DFT results

DFT-r2SCAN predicts that the (10-17) surface of PrNiO3 (R-3c) has a γ_surf of 1.54 J m-2. HSE06 fit to orders gives farringtonite-type Co3(PO4)2 (transition: Néel) a mean-field Néel temperature T_N from HSE06 energy mapping of 32 K, a θ_CW (HSE06, fit to magnetic configurations) of -9 K, a width of the magnon spectrum from mapping HSE06 energies of magnetic orders onto a spin model of 8 meV and a spin-wave speed c from a spin model fitted to HSE06 energies of magnetic orderings of 1.8 km/s. In experiments on it, the Curie-Weiss temperature is -20 K (magnetic susceptibility). DFT-r2SCAN gives a perovskite CaTcO3(121) slab a γ_surf of 1.56 J m-2. DFT-r2SCAN gives the (114) surface of Co3Al2Ge2 (Immm) a work function of 4.69 eV. DFT-r2SCAN predicts that ZrCuIn (F-43m) has a formation energy per atom of -0.33 eV atom⁻¹. DFT-r2SCAN gives Sc3Ir2In3 (P-62m) a volumetric mass density of 9.08 g cm⁻³, an energy above the lowest-energy combination of other phases of 3 meV/atom and a density of states at the Fermi energy of 0.59 per eV per atom. DFT-HSE06 gives zinc-blende MgS a theoretical smallest direct gap of 4.53 eV. DFT-r2SCAN predicts that Ca3P2 (P-3m1) has a shear modulus μ of 22 GPa and a tensile modulus of 57 GPa. r²SCAN+U predicts that Li2Ni3F8 (C2/m) has a cell volume per atom of 11.1 A^3/atom. PBEsol+DMFT at 600 K with a fixed double counting gives CaNiC2 (Amm2) (double counting: fixed, bands: pbesol, kelvin: 600) a relative DMFT spectral weight of the magnetic ions at the poorer gap edge (taken as 0 for no gap or a gap set by a wide band) of 0.00 %. DFT-r2SCAN gives Ba4Hf3O10 (I4/mmm) a cell volume per atom of 15.5 A^3/atom. G0W0 with the Bethe-Salpeter equation (from r²SCAN) predicts that BeAl2SiN4 (Pmn21) has a theoretical optical gap E_opt from G_0W_0 plus the Bethe-Salpeter equation of 6.83 eV, a G0W0-BSE energy of the first direct exciton of 6.87 eV and a theoretical excitonic binding energy entering the optical bandgap of 0.42 eV.